Calculated properties

RhPt9Zn2 (P4/mmm)
functional: DFT (r2SCAN)
mean atomic volume: 15 Å3/atom

LiTl2TaS4 (C2)
functional: r2SCAN+rVV10
mean atomic volume: 26 Å3/atom

Pt4CuZnAl2 intermetallic (R-3m, rhombohedral)
functional: DFT (r2SCAN)
mean atomic volume: 14 Å3/atom

Ca7Y intermetallic (Fm-3m, cubic)
functional: DFT (r2SCAN)
mean atomic volume: 42 Å3/atom

Bi3OBr7 (P3m1, trigonal)
functional: r2SCAN+rVV10
mean atomic volume: 32 Å3/atom

SrCa2HgF8 (strontium calcium mercury fluoride) (Pmmm, orthorhombic)
functional: DFT (r2SCAN)
mean atomic volume: 14 Å3/atom

BaMn2(PO4)2 (I41/acd)
functional: r2SCAN+U
mean atomic volume: 12 Å3/atom

GeTa(PO4)3 (R3c, rhombohedral)
functional: DFT (r2SCAN)
mean atomic volume: 13 Å3/atom

CsZnMnF6 (cesium zinc manganese fluoride) (Imma, orthorhombic)
functional: r2SCAN+U
mean atomic volume: 16 Å3/atom

C13H17NO3SSe2 (P-1)
functional: r2SCAN+rVV10
mean atomic volume: 10 Å3/atom

Mn2Pt9Ag (P4/mmm)
functional: DFT (r2SCAN)
mean atomic volume: 15 Å3/atom

Li4MgPt2Zn intermetallic (P-4m2, tetragonal)
functional: DFT (r2SCAN)
mean atomic volume: 14 Å3/atom

Hf2PtSi2 (hafnium platinum silicide) (P4/mbm, tetragonal)
functional: DFT (r2SCAN)
mean atomic volume: 16 Å3/atom

LiCuMnCl4 (lithium copper manganese chloride) (Imma, orthorhombic)
functional: r2SCAN+U
mean atomic volume: 20 Å3/atom

FeCo6 intermetallic (R-3m, rhombohedral)
functional: DFT (r2SCAN)
mean atomic volume: 11 Å3/atom

VPdSi (vanadium palladium silicide) (Pnma, orthorhombic)
functional: DFT (r2SCAN)
mean atomic volume: 14 Å3/atom